Simulation summary

amorphous In-Ga-Zn oxide (In:Ga:Zn = 1:3:6), O atom (bonded to 1 In, 1 Ga and 2 Zn; 2.89 Å from the defect) at interstitial H (charge -1; as a hydroxyl; nearest metals Zn at 2.6 Å, Zn at 2.6 Å, Zn at 2.6 Å, Ga at 2.6 Å and Zn at 2.8 Å) by r2SCAN (remark: such values missed their lab check; a learned potential made the glass; it may ionize in a larger cell; metals trap two of the electrons, and in HSE06 such forms are almost never as stable as charge +1; includes a lasting rearrangement of the glass) -> oxygen-17 quadrupolar coupling C_Q 2.21 MHz, quadrupolar asymmetry parameter ηQ 0.06
amorphous In-Ga-Zn oxide (In:Ga:Zn = 3:1:1), O atom (bonded to 1 In, 1 Ga and 1 Zn; 3.90 Å from the defect) at interstitial H (charge -1; as a hydroxyl; nearest metals Zn at 2.5 Å, Ga at 2.7 Å, In at 2.7 Å, Zn at 2.7 Å and In at 2.9 Å) by r2SCAN (remark: such values missed their lab check; a learned potential made the glass; it may ionize in a larger cell; metals trap two of the electrons, and in HSE06 such forms are almost never as stable as charge +1) -> oxygen-17 quadrupolar coupling C_Q 4.61 MHz, quadrupolar asymmetry parameter ηQ 0.82
amorphous InGaO_x (In/Ga = 1/5), O atom (bonded to 1 In and 2 Ga; 3.88 Å from the defect) at interstitial H (charge -1; as H on metal; nearest metals In at 1.8 Å, Ga at 2.5 Å, Ga at 2.7 Å, Ga at 2.9 Å and Ga at 3.0 Å) by LAK on r2SCAN geometries (remark: such values missed their lab check; a learned potential made the glass; usually not the lowest form at this charge) -> oxygen-17 quadrupolar coupling C_Q 5.09 MHz
amorphous GaZnO_x (Ga/Zn = 2/1), O atom (bonded to 3 Ga and 1 Zn; to 2 Ga and 1 Zn without the defect; 3.80 Å from the defect) at an O vacancy holding two H (charge 0; as two H on metals; the missing O was bonded to 2 Ga and 1 Zn; nearest metals Ga at 2.0 Å, Zn at 2.0 Å, Ga at 2.3 Å, Ga at 3.2 Å and Ga at 3.2 Å) by r2SCAN (remark: such values missed their lab check; a learned potential made the glass) -> oxygen-17 quadrupolar coupling C_Q 2.10 MHz, quadrupolar asymmetry parameter ηQ 0.68
low-density a-InGaZnO4 model with ρ = 4.75 g·cm⁻³, O atom (neighbours In at 2.08 Å (which has 4 O), In at 2.10 Å (4 O), In at 2.17 Å (5 O); 2.58 Å from the defect) at an O vacancy holding one H (charge +1; as H on metal; the missing O was bonded to 2 In and 1 Ga; nearest metals Ga at 1.7 Å, In at 2.2 Å, In at 2.3 Å, Ga at 3.0 Å and Zn at 3.1 Å) by HSE06 on r2SCAN geometries (remark: such values missed their lab check; a learned potential made the glass) -> oxygen-17 quadrupolar coupling C_Q 5.96 MHz, quadrupolar asymmetry parameter ηQ 0.07
amorphous InGaO_x (In/Ga = 1/2), O atom (bonded to 3 Ga at 1.89 to 1.94 Å), defect-free, quenched sample 5 by HSE06 on r2SCAN geometries (remark: such values missed their lab check; a learned potential made the glass) -> oxygen-17 quadrupolar coupling C_Q 3.42 MHz
amorphous Ga-Zn oxide (Ga:Zn = 5:1), O atom (bonded to 2 Ga and 1 Zn; 3.22 Å from the defect) at an O vacancy (charge +2; the missing O was bonded to 2 Ga and 2 Zn; nearest metals Ga at 2.2 Å, Ga at 2.4 Å, Zn at 2.5 Å, Zn at 2.8 Å and Ga at 3.4 Å) by r2SCAN (remark: such values missed their lab check; a learned potential made the glass) -> oxygen-17 quadrupolar coupling C_Q 4.79 MHz, quadrupolar asymmetry parameter ηQ 0.50
amorphous InZnO_x (In/Zn = 5/1), O atom (bonded to 3 In at 2.08 to 2.10 Å) (the lower in coupling of 2 such), defect-free, quenched sample 3 by r2SCAN (remark: such values missed their lab check; a learned potential made the glass; the sign means little, as η is near 1) -> oxygen-17 quadrupolar coupling C_Q -5.26 MHz, quadrupolar asymmetry parameter ηQ 0.97
amorphous indium gallium zinc oxide with an atomic ratio of In:Ga:Zn = 2:3:1, O atom (bonded to 2 In and 1 Ga; 3.32 Å from the defect) at an O vacancy holding two H (charge +2; as one H on metal and a hydroxyl; the missing O was bonded to 1 In and 2 Ga; nearest metals Ga at 1.9 Å, In at 2.1 Å, Ga at 2.5 Å, In at 3.1 Å and Ga at 3.5 Å) by LAK on r2SCAN geometries (remark: such values missed their lab check; a learned potential made the glass) -> oxygen-17 quadrupolar coupling C_Q 5.07 MHz
amorphous In-Zn oxide (In:Zn = 1:1), O atom (bonded to 2 In and 2 Zn; 3.34 Å from the defect) at an O vacancy (charge +2; the missing O was bonded to 3 In and 1 Zn; nearest metals Zn at 1.8 Å, In at 2.5 Å, In at 2.7 Å, In at 2.7 Å and Zn at 3.0 Å) by HSE06 on r2SCAN geometries (remark: such values missed their lab check; a learned potential made the glass; includes a lasting rearrangement of the glass) -> oxygen-17 quadrupolar coupling C_Q -2.98 MHz
amorphous GaZnO_x (Ga/Zn = 1/2), O atom (bonded to 1 Ga and 3 Zn at 1.84 to 2.18 Å), defect-free, quenched sample 3 by HSE06 on r2SCAN geometries (remark: such values missed their lab check; a learned potential made the glass; the sign means little, as η is near 1) -> oxygen-17 quadrupolar coupling C_Q 3.05 MHz
amorphous InZnO_x (In/Zn = 2/1), O atom (bonded to 3 In and 1 Zn; 3.03 Å from the defect) at interstitial H (charge +1; as a hydroxyl; nearest metals Zn at 2.4 Å, Zn at 2.6 Å, In at 2.7 Å, In at 2.9 Å and In at 2.9 Å) by LAK on r2SCAN geometries (remark: such values missed their lab check; a learned potential made the glass) -> oxygen-17 quadrupolar coupling C_Q 2.46 MHz
non-crystalline Ga2O3, O atom (bonded to 3 Ga; 3.69 Å from the defect) at an O vacancy holding one H (charge +1; as H on metal; the missing O was bonded to 3 Ga; nearest metals Ga at 1.8 Å, Ga at 2.1 Å, Ga at 2.4 Å, Ga at 3.2 Å and Ga at 3.5 Å) by LAK on r2SCAN geometries (remark: such values missed their lab check; a learned potential made the glass) -> oxygen-17 quadrupolar coupling C_Q 5.15 MHz
amorphous InGaO_x (In/Ga = 1/1), O atom (bonded to 2 In and 2 Ga at 1.97 to 2.28 Å), defect-free, quenched sample 7 by HSE06 on r2SCAN geometries (remark: such values missed their lab check; a learned potential made the glass) -> oxygen-17 quadrupolar coupling C_Q -3.61 MHz
amorphous GaZnO_x (Ga/Zn = 1/1), O atom (bonded to 1 Ga and 2 Zn; 3.13 Å from the defect) at interstitial H (charge +1; as a hydroxyl; nearest metals Zn at 2.3 Å, Zn at 2.4 Å, Zn at 2.4 Å, Zn at 2.6 Å and Ga at 3.6 Å) by LAK on r2SCAN geometries (remark: such values missed their lab check; a learned potential made the glass) -> oxygen-17 quadrupolar coupling C_Q 4.70 MHz
amorphous indium gallium zinc oxide with an atomic ratio of In:Ga:Zn = 3:2:1, O atom (bonded to 2 In, 1 Ga and 1 Zn; to 1 In, 1 Ga and 1 Zn without the defect; 3.68 Å from the defect) at an O vacancy holding one H (charge -1; as H on metal; the missing O was bonded to 1 In, 1 Ga and 1 Zn; nearest metals Zn at 1.9 Å, Ga at 1.9 Å, In at 2.2 Å, Ga at 3.2 Å and In at 3.7 Å) by HSE06 on r2SCAN geometries (remark: such values missed their lab check; a learned potential made the glass; metals trap two of the electrons, and in HSE06 such forms are almost never as stable as charge +1) -> oxygen-17 quadrupolar coupling C_Q -2.96 MHz